First-principles data

Formula & Space group & Case & Functional & Remark & Result \\
\hline
ordered Ge$_{0.25}$Sn$_{0.5}$Si$_{0.25}$O$_{2}$ & P3, No. 143 & - & PBE+D3 & - & harmonic average of the effective mass of holes over crystal directions 3.015 m_0 \\
ordered In$_{0.5}$Ga$_{0.5}$AlO$_{3}$ & R3, No. 146 & - & DFT-PBEsol & doubtful & harmonic average of the effective mass of holes over crystal directions 1.903 m_0 \\
SbAsO4 & - & sheet & DFT-PBEsol & doubtful & harmonic average of the effective mass of holes over crystal directions 0.592 m_0 \\
CdSnO$_{3}$ & C2/m, No. 12 & - & PBE+D3 & doubtful & harmonic average of the effective mass of holes over crystal directions 1.285 m_0 \\
BiSbSTe$_{2}$ & R3m, No. 160 & - & DFT (LDA) & doubtful: the gap is so narrow that the bands may be inverted & harmonic average of the effective mass of holes over crystal directions 0.067 m_0 \\
TlInAl$_{2}$Br$_{8}$ & P$\bar{1}$, No. 2 & 2D sheet, 1L & DFT (LDA) & - & harmonic average of the effective mass of holes over crystal directions 0.646 m_0 \\
BeF2 & P6222 & - & DFT-r2SCAN & doubtful & harmonic average of the effective mass of holes over crystal directions 4.787 m_0 \\
Cd3Mg3Zn2S5Se3 & Cm & - & DFT-PBE & - & harmonic average of the effective mass of holes over crystal directions 0.538 m_0; mixing enthalpy with respect to Cm Cd$_{3}$Zn$_{5}$S$_{5}$Se$_{3}$ and Cm Cd$_{3}$Mg$_{5}$S$_{5}$Se$_{3}$ 7.313 meV/atom \\
3R-WS2 & R3m & sheet, 2 layers & vdW-DF & - & harmonic average of the effective mass of holes over crystal directions 1.025 m_0 \\
Sb$_{2}$SeTe$_{2}$ & R3m, No. 160 & 2D sheet, 1L & r²SCAN+D4 & - & harmonic average of the effective mass of holes over crystal directions 0.279 m_0 \\
ordered YGaAl$_{0.5}$In$_{0.5}$N$_{3}$ & P1, No. 1 & - & DFT (LDA) & - & harmonic average of the effective mass of holes over crystal directions 1.528 m_0; mixing enthalpy with respect to Cm YGaAlN$_{3}$ and Cm YGaInN$_{3}$ -7.721 meV/atom \\
BN & Fmm2 & sheet, 4 layers & rev-vdW-DF2 & - & harmonic average of the effective mass of holes over crystal directions 0.711 m_0 \\
ordered Na$_{0.5}$Li$_{0.5}$Ta$_{0.5}$Nb$_{0.5}$O$_{3}$ & R3, No. 146 & - & SCAN & - & harmonic average of the effective mass of holes over crystal directions 2.803 m_0 \\
Li$_{4}$AgCuSb$_{2}$ & R3m, No. 160 & - & DFT-PBEsol & - & harmonic average of the effective mass of holes over crystal directions 0.101 m_0 \\
CdCl$_{2}$ & P$\bar{4}$m2, No. 115 & 2D sheet, 5L & r²SCAN+D3(BJ) & - & harmonic average of the effective mass of holes over crystal directions 1.183 m_0 \\
La$_{2}$YNbO$_{7}$ & Ama2, No. 40 & - & DFT-PBEsol & - & harmonic average of the effective mass of holes over crystal directions 1.609 m_0 \\